DFT results

Compound, Symmetry, System, Functional, Result
ZnAu2F8, P21/c, at 300 K, r²SCAN, "lattice thermal conductivity κL in the a direction 1.8 W/m-K; κL,b 0.70 W/m-K; lattice thermal conductivity κl in the c direction 1.4 W/m-K"
CdZnSi2P4, I-4, at 300 K, r²SCAN, lattice thermal conductivity (kL) 15 W/m-K; isotopically pure lattice thermal conductivity 16 W/m-K; polycrystalline lattice thermal conductivity (100 nm grain size) 4.5 W/m-K; lattice contribution to the thermal diffusivity 8.8 mm²/s; constant-volume volumetric heat capacity ρc_v 1.75 MJ/(m³ K); heat-capacity-weighted phonon–phonon linewidth in per cent of frequency 0.74
ZnInCrSe4, Imma, calculated at 600 K, r²SCAN, lattice thermal conductivity (kL) 2.3 W/m-K; isotopically pure lattice thermal conductivity 2.3 W/m-K; polycrystalline lattice thermal conductivity (100 nm grain size) 1.5 W/m-K; lattice contribution to the thermal diffusivity 1.3 mm²/s; constant-volume volumetric heat capacity ρc_v 1.79 MJ/(m³ K); heat-capacity-weighted phonon–phonon linewidth in per cent of frequency 3.8
CaMgSe2, R-3m, calculated at 600 K, r²SCAN, lattice thermal conductivity (kL) 2.7 W/m-K; isotopically pure lattice thermal conductivity 2.7 W/m-K; polycrystalline lattice thermal conductivity (100 nm grain size) 2.3 W/m-K; lattice contribution to the thermal diffusivity 1.5 mm²/s; constant-volume volumetric heat capacity ρc_v 1.76 MJ/(m³ K); heat-capacity-weighted phonon–phonon linewidth in per cent of frequency 5.9